formula & space group & case & theory & remark & highest phonon wavenumber at q = 0 (without LO–TO splitting) [cm-1] \\
\hline
gallium aluminum nitride Ga2AlN3 & P3m1 & +1.5% (0001) biaxial strain & PBEsol & without LO-TO splitting & 734 \\
ordered GaP0.75Sb0.25 & Cm & - & r2SCAN & without LO-TO splitting & 376 \\
lanthanum lead tin oxide La2PbSnO6 & P4/mmm & - & SevenNet-l3i5 (machine-learned potential) & without LO-TO splitting & 646 \\
indium aluminum sulfide InAlS3 & P6_3/mmc & -0.5% axial strain in the [11-20] direction & PBEsol & without LO-TO splitting & 452 \\